r2SCAN+rVV10 predicts that C₇₆Si₁₄O₁₀ glass (mass density 2.637 g cm⁻³) (remark: a learned potential made the glass) has an amorphous limit of thermal conductivity (Cahill–Pohl) at 300 K of 1.8 W/m·K, a Cahill-Pohl minimum thermal conductivity at high temperature of 3.1 W/m·K, a longitudinal acoustic velocity of 11.1 km s⁻¹ and a transverse sound velocity of 6.58 km s⁻¹. r2SCAN+rVV10 gives La₂₀Al₂₀O₆₀ glass (remark: a learned potential made the glass) an amorphous limit of thermal conductivity (Cahill–Pohl) at 300 K of 0.91 W/m·K, a Cahill-Pohl minimum thermal conductivity at high temperature of 1.0 W/m·K, a longitudinal acoustic velocity of 5.27 km s⁻¹ and a transverse sound velocity of 2.74 km s⁻¹. r2SCAN+rVV10 gives 32.5Sc₂O₃–39.7ZrO₂–27.8HfO₂ glass (mol%) (remark: a learned potential made the glass) an amorphous limit of thermal conductivity (Cahill–Pohl) at 300 K of 1.1 W/m·K, a Cahill-Pohl minimum thermal conductivity at high temperature of 1.2 W/m·K, a longitudinal acoustic velocity of 5.81 km s⁻¹ and a transverse sound velocity of 3.00 km s⁻¹. r2SCAN+rVV10 predicts that 65.2HfO₂–8.7Al₂O₃–17.4ZrO₂–8.7BaO glass (mol%) (remark: a learned potential made the glass) has an amorphous limit of thermal conductivity (Cahill–Pohl) at 300 K of 0.91 W/m·K, a Cahill-Pohl minimum thermal conductivity at high temperature of 1.0 W/m·K, a longitudinal acoustic velocity of 4.92 km s⁻¹ and a transverse sound velocity of 2.56 km s⁻¹. r2SCAN+rVV10 gives amorphous Ge14As8Te78 (remark: a learned potential made the glass; its conductivities tend to be high) an amorphous limit of thermal conductivity (Cahill–Pohl) at 300 K of 0.22 W/m·K, a Cahill-Pohl minimum thermal conductivity at high temperature of 0.23 W/m·K, a longitudinal acoustic velocity of 2.13 km s⁻¹ and a transverse sound velocity of 1.13 km s⁻¹. r2SCAN+rVV10 predicts that 69.9In₂O₃-23SnO₂-7.1Ga₂O₃ glass (mol%) (remark: a learned potential made the glass) has an amorphous limit of thermal conductivity (Cahill–Pohl) at 300 K of 0.91 W/m·K, a Cahill-Pohl minimum thermal conductivity at high temperature of 1.0 W/m·K, a longitudinal acoustic velocity of 5.10 km s⁻¹ and a transverse sound velocity of 2.51 km s⁻¹. r2SCAN+rVV10 gives 95SiO₂–5GeO₂ glass (mol%) (remark: a learned potential made the glass; the cells have voids) an amorphous limit of thermal conductivity (Cahill–Pohl) at 300 K of 0.99 W/m·K, a Cahill-Pohl minimum thermal conductivity at high temperature of 1.1 W/m·K, a longitudinal acoustic velocity of 5.77 km s⁻¹ and a transverse sound velocity of 3.44 km s⁻¹. r2SCAN+rVV10 predicts that amorphous Nb26Pb16Te58 oxide (remark: a learned potential made the glass) has an amorphous limit of thermal conductivity (Cahill–Pohl) at 300 K of 0.58 W/m·K, a Cahill-Pohl minimum thermal conductivity at high temperature of 0.60 W/m·K, a longitudinal acoustic velocity of 3.22 km s⁻¹ and a transverse sound velocity of 1.82 km s⁻¹. r2SCAN+rVV10 gives Si₀.₆₁Y₀.₃₉O₁.₃₈₁N₀.₂₈₃ glass (remark: a learned potential made the glass) an amorphous limit of thermal conductivity (Cahill–Pohl) at 300 K of 1.1 W/m·K, a Cahill-Pohl minimum thermal conductivity at high temperature of 1.3 W/m·K, a longitudinal acoustic velocity of 5.99 km s⁻¹ and a transverse sound velocity of 3.32 km s⁻¹. r2SCAN+rVV10 gives Si₅₇H₂₆N₁₇ glass (mass density 2.243 g cm⁻³) (remark: a learned potential made the glass) an amorphous limit of thermal conductivity (Cahill–Pohl) at 300 K of 1.2 W/m·K, a Cahill-Pohl minimum thermal conductivity at high temperature of 1.5 W/m·K, a longitudinal acoustic velocity of 7.32 km s⁻¹ and a transverse sound velocity of 4.11 km s⁻¹. r2SCAN+rVV10 gives Al₀.₅₈Si₀.₄₂O₁.₂₈₆N₀.₂₈₂ glass (remark: a learned potential made the glass) an amorphous limit of thermal conductivity (Cahill–Pohl) at 300 K of 1.3 W/m·K, a Cahill-Pohl minimum thermal conductivity at high temperature of 1.7 W/m·K, a longitudinal acoustic velocity of 7.57 km s⁻¹ and a transverse sound velocity of 4.29 km s⁻¹. r2SCAN+rVV10 gives Ge₄₆Si₁₇Se₃₇ glass (remark: a learned potential made the glass; its conductivities tend to be high) an amorphous limit of thermal conductivity (Cahill–Pohl) at 300 K of 0.47 W/m·K, a Cahill-Pohl minimum thermal conductivity at high temperature of 0.49 W/m·K, a longitudinal acoustic velocity of 3.54 km s⁻¹ and a transverse sound velocity of 2.04 km s⁻¹.